Mg₂Tm₁₂V₂Fe in #139 / DFT (PBE) / atomic volume: 27 Å^3/atom
Mn₂CuAuIn₈ in #89 / DFT (PBEsol) / magnetic moment: 0.0 μB per atom
ordered Mg₀.₅Zn₀.₅O in #123, uniaxially strained by -3% along [110] / rigid-ion Morse (force field) / strain energy E_s: 7.457 meV atom⁻¹ / uniaxial stress (tension positive): -9.108 GPa
ordered CsI₀.₅Br₀.₅ in #123 / DFT (PBE) / static dielectric constant ε_0: 10